Calculated properties

Crystal; Space group; Theory; Remark; Formation energy [eV/atom]
Hg2S2SeTe3Zn4; #8; r²SCAN; doubtful: it includes the strain energy of another functional's geometry; -0.50
HgPbSSe; #156; TPSS; doubtful: it includes the strain energy of another functional's geometry; -0.34